Calculated properties

## Mo2AlLiO8 (P2, no. 3)
r2SCAN results
electronic dielectric constant: 4.93
lowest zone-center optical phonon frequency: 119 cm^-1
highest phonon frequency at Γ with the non-analytical term correction: 931 cm^-1
lowest IR-active phonon frequency: 119 cm^-1
static birefringence Δn(0): 1.45

## AlSiTe3 (R-3, no. 148)
r²SCAN with independent particles and r²SCAN's gap, where absorption reaches 1 per μm results
remark: by direct transitions alone, 0.24 eV above the indirect gap
photon energy at which the absorption coefficient reaches 1 μm⁻¹: 1.83 eV